- ScHf<sub>5</sub> (No. 189): r²SCAN E<sub>form</sub> 0.00 eV/atom
- Fm-3m InTe(111) on P63/mmc BaAgP(11-20), fit 3: r2SCAN+rVV10 minimum interfacial distance 2.59 Å, interfacial dipole 0.946 eV
- hexagonal SrAgP(0001)/hexagonal boron nitride (0001) junction: r2SCAN+rVV10 with HSE06 band edges valence band offset of SrAgP with respect to BN 5.22 eV, conduction band offset of SrAgP with respect to BN 0.651 eV
- junction between AlSb<sub>0.8125</sub>As<sub>0.1875</sub> and InP<sub>0.25</sub>As<sub>0.75</sub>, strained to InAs (001): HSE06 with spin–orbit coupling conduction band offset of InP0.25As0.75 with respect to AlSb0.8125As0.1875 -1.17 eV, valence band offset of AlSb0.8125As0.1875 with respect to InP0.25As0.75 0.174 eV, calculated bandgap of AlSb0.8125As0.1875 1.47 eV, calculated bandgap of InP0.25As0.75 0.471 eV
- I-42m Ag2BaGeS4(001) on P42/mnm MgTa2O6(100): r2SCAN+rVV10 W<sub>sep</sub> 0.591 J m-2, minimum interfacial distance 2.40 Å, interfacial dipole -0.883 eV
- hexagonal rhenium(0001) deposited on rhombohedral gallium oxide (0001): r2SCAN+rVV10 (remark: this method failed a lab check: work of separation) W<sub>sep</sub> 2.74 J m-2
- tetragonal barium trisulfide (100) contacted by cubic silver(100): r2SCAN+rVV10 with HSE06 band edges (remark: this method failed a lab check: a barrier's change between two metals on one substrate) φ<sub>Bn</sub> 0.941 eV, φ<sub>Bp</sub> 1.51 eV
- cubic YbIn(110) deposited on cubic zirconia(110): r2SCAN+rVV10 (remark: this method failed a lab check: work of separation) W<sub>sep</sub> 2.50 J m-2
- tetragonal pentavanadium trisilicide (100) deposited on cubic calcium oxide (100): r2SCAN+rVV10 (remark: this method failed a lab check: work of separation) W<sub>sep</sub> 2.54 J m-2
- vertical WTeSe/gallium selenide heterostructure of monolayers: r2SCAN+rVV10 with HSE06 band edges conduction band offset of WTeSe with respect to GaSe -0.567 eV
- rhombohedral iridium trifluoride (01-12)/orthorhombic tin tungstate (010) junction: r2SCAN+rVV10 with HSE06 band edges valence band offset of IrF<sub>3</sub> with respect to SnWO<sub>4</sub> 0.174 eV, conduction band offset of IrF<sub>3</sub> with respect to SnWO<sub>4</sub> 1.63 eV
- rhombohedral RbSmS<sub>2</sub>(0001)/rhombohedral antimony telluride (0001) junction: r2SCAN+rVV10 with HSE06 band edges (remark: 4f levels left out) valence band offset of RbSmS<sub>2</sub> with respect to Sb<sub>2</sub>Te<sub>3</sub> 0.234 eV, conduction band offset of RbSmS<sub>2</sub> with respect to Sb<sub>2</sub>Te<sub>3</sub> 3.11 eV
- vertical bismuth oxychloride/magnesium thioaluminate heterostructure of monolayers: r2SCAN+rVV10 with HSE06 band edges conduction band offset of BiOCl with respect to MgAl<sub>2</sub>S<sub>4</sub> -1.79 eV
- Lu5Ge3 (P63/mcm), (10-12) surface: r²SCAN workfunction 3.64 eV
- CuZn(110)/yttrium oxide (110) interface: r2SCAN+rVV10 (remark: this method failed a lab check: a work of adhesion's change between two substrates) W<sub>sep</sub> 1.07 J m-2, work of adhesion (capped at twice the metal surface energy) 1.07 J m-2, angle of contact 110 °
- LaGaO3/LaAlO3 on NdGaO3(001): a dielectric-dependent hybrid with spin–orbit coupling (remark: this method failed a lab check: barrier for electrons) conduction band offset of LaAlO<sub>3</sub> with respect to LaGaO<sub>3</sub> -0.325 eV
- monolayer germanium monosulfide in contact with cadmium(0001): r2SCAN+rVV10 with HSE06 band edges (remark: this method failed a lab check: a barrier's change between two contacts, against spectra) φ<sub>Bn</sub> 0.741 eV, φ<sub>Bp</sub> 1.66 eV
- Zn<sub>4</sub>Se<sub>3</sub>S (No. 160): HSE06 N<sub>v</sub>*K* for holes (HSE06) 1.1, minimum effective mass of holes over all directions at the HSE06 level 0.42 m_e, HSE06 hole effective mass along the heaviest direction 3.29 m_e, smallest HSE06-calculated vertical energy distance from the hole band to the next band near the VB edge 0.09 eV, assured p-type complexity factor at the HSE06 level 1.1, assured m*<sub>DOS</sub>,h (HSE06) 0.64 m_e
- BiLa on a-Al<sub>2</sub>O<sub>3</sub>: r²SCAN (remark: a learned potential made the glass; this method failed a lab check: effective work function on HfO₂) effective work function 3.37 eV
- cubic ScNi<sub>2</sub>(111) deposited on hexagonal hafnium(0001): r2SCAN+rVV10 W<sub>sep</sub> 4.67 J m-2, minimum interfacial distance 2.42 Å, work function difference (ScNi<sub>2</sub> minus Hf) 0.140 eV
- cubic germanium telluride (110) contacted by tetragonal Mo<sub>3</sub>B<sub>2</sub>(201): r2SCAN+rVV10 with HSE06 band edges (remark: this method failed a lab check: a barrier's change between two metals on one substrate) φ<sub>Bn</sub> 0.491 eV, φ<sub>Bp</sub> -0.210 eV
- cubic AuZn(110) deposited on orthorhombic yttrium orthoferrite (100): r2SCAN+rVV10 (remark: this method failed a lab check: work of separation) W<sub>sep</sub> 1.17 J m-2
- P63/mmc MoTe2(0001) on P42/mnm MgF2(100): r2SCAN+rVV10 W<sub>sep</sub> 0.231 J m-2, minimum interfacial distance 3.32 Å, interfacial dipole -0.280 eV
- cubic SrHg(100) deposited on rhombohedral MgAl<sub>2</sub>Se<sub>4</sub>(0001), lattice match 2: r2SCAN+rVV10 minimum interfacial distance 3.20 Å, interfacial dipole -0.215 eV
- orthorhombic bismuth indate (010) deposited on rhombohedral Ba<sub>2</sub>BiSbO<sub>6</sub>(10-14), lattice match 2: r2SCAN+rVV10 W<sub>sep</sub> 1.85 J m-2, minimum interfacial distance 2.02 Å, interfacial dipole 0.380 eV
- cubic indium oxide (100)/orthorhombic strontium yttrium oxide (001) junction: r2SCAN+rVV10 with HSE06 band edges valence band offset of In<sub>2</sub>O<sub>3</sub> with respect to SrY<sub>2</sub>O<sub>4</sub> -0.270 eV, conduction band offset of In<sub>2</sub>O<sub>3</sub> with respect to SrY<sub>2</sub>O<sub>4</sub> -2.97 eV
- Y3Ge5 on InGaAs2(001): r²SCAN γ<sub>int</sub> -0.393 J m-2
- FeSi-type ZrSb: r²SCAN magnetic moment per atom 0.00 μB per atom
- trigonal tellurium(10-10) deposited on tetragonal lanthanum copper oxyselenide (100): r2SCAN+rVV10 W<sub>sep</sub> 0.507 J m-2, minimum interfacial distance 2.70 Å, interfacial dipole 0.536 eV
- junction between Ga<sub>0.5625</sub>In<sub>0.4375</sub>As and Al<sub>0.5625</sub>In<sub>0.4375</sub>As, strained to In<sub>0.9375</sub>Al<sub>0.0625</sub>P (001): HSE06 with spin–orbit coupling conduction band offset of Al0.5625In0.4375As with respect to Ga0.5625In0.4375As 0.582 eV, valence band offset of Ga0.5625In0.4375As with respect to Al0.5625In0.4375As 0.314 eV, calculated bandgap of Ga0.5625In0.4375As 0.677 eV, calculated bandgap of Al0.5625In0.4375As 1.57 eV
- SbTa on a-ZrO<sub>2</sub>: r²SCAN (remark: a learned potential made the glass) Φ<sub>m</sub>,vac (separated metal slab) 4.43 eV, work per unit area to separate the interface without relaxation 0.454 J m-2
- monolayer MoSSe (S side down) on TaS2: r2SCAN+rVV10 with HSE06 band edges (remark: this method failed a lab check: a barrier's change between two contacts, against spectra) φ<sub>Bn</sub> 1.51 eV, φ<sub>Bp</sub> 0.433 eV